Computed values

compound	space group	theory	result	measured
B2 TbTl	-	r²SCAN	density 11.16 g/cm³; energy above competing phases 17 meV/atom; states at Fermi level 0.66 per eV per atom	-
ZrO2	P42/nmc	r²SCAN	density 6.05 g/cm³; energy above competing phases 27 meV/atom	density 6.1 g/cm³ (tetragonal)
Ba2CaBr6	P-62m, hexagonal	r²SCAN+rVV10	density 4.78 g/cm³; cohesive energy 4.18 eV/atom	-
Cu2ZrCl6	C2, monoclinic	r²SCAN+D4	density 3.49 g/cm³; energy above competing phases 11 meV/atom	-
LuTi3H8	Pm-3m, cubic	r²SCAN	density 5.75 g/cm³; energy above competing phases 38 meV/atom; cohesive energy 3.65 eV/atom; states at Fermi level 0.41 per eV per atom	-
C49 zirconium disilicide	-	r²SCAN	density 4.88 g/cm³; energy above competing phases -4 meV/atom; states at Fermi level 0.22 per eV per atom	density 4.88 g/cm³ (orthorhombic, theoretical density)
K3TaO4	P-62m, hexagonal	r²SCAN	density 4.14 g/cm³; energy above competing phases 130 meV/atom; cohesive energy 5.06 eV/atom	-
KNa2B3O6	P-1, triclinic	r²SCAN	density 2.41 g/cm³; energy above competing phases 14 meV/atom; cohesive energy 5.65 eV/atom	-